According to r2SCAN with HSE06 band edges, interstitial Ta in B4C (Cm) (remark: a lower state may be missing; spin-orbit coupling matters here, and is left out; less sure for a partly filled d or f shell; the host's gap may be too narrow) has a (-1/-3) thermodynamic transition level above the valence band edge of 3.18 eV and a (-1/-3) thermodynamic transition level below the conduction band edge of 0.62 eV.
According to HSE06 on r2SCAN geometries, Co interstitial in hydrogenated amorphous silicon nitride (a-SiN:H, 20 at.% H) (averaged over the lowest-energy site in each cell) (remark: not checked against measurements; the glass is a bond-switching model; the guest binds to a flaw of the glass in some cells; this method may prefer other sites) has a (+2/+1) thermodynamic transition level above the valence band edge of 1.68 eV.
At the r2SCAN with HSE06 band edges level, a nitrogen atom occupying an oxygen lattice site in zinc oxide (remark: the host's gap may be too narrow; this method missed its lab check) shows a (+1/0) thermodynamic transition level above the valence band edge of 0.81 eV, a (+1/0) thermodynamic transition level below the conduction band edge of 1.73 eV, a (0/-1) thermodynamic transition level above the valence band edge of 1.57 eV and a (0/-1) thermodynamic transition level below the conduction band edge of 0.98 eV. Experiment gives ZnO (P63mc) a defect level above the valence band of 1.45 eV (single crystal, for N, deep acceptor, N on O site, charge transition level, excitation photoluminescence) and a defect level above the valence band of 1.6 eV (for N, deep acceptor, (0/-1) transition, N on O site, photo-EPR).
According to r²SCAN, the complex formed by a substitutional oxygen atom and a substitutional nitrogen atom in cubic diamond (carbon) (energetically preferred configuration in each charge state) has a (0/-1) thermodynamic transition level above the valence band edge of 3.77 eV, a pressure derivative of the (0/-1) level position above the valence-band maximum of 4 meV/GPa and a pressure coefficient of the (0/-1) transition level relative to the conduction band, as depth below the CBM of 1 meV/GPa.